- ZnSe (zinc(II) selenide), phosphorus in an interstitial position: DD-RSH-CAM nearest-neighbour P–Se distance, charge state +3 2.29 Å, nearest-neighbour P–Zn distance, charge state +1 2.26 Å, nearest-neighbour P–Se distance, charge state 0 2.20 Å, nearest-neighbour P–Se distance, charge state -1 2.25 Å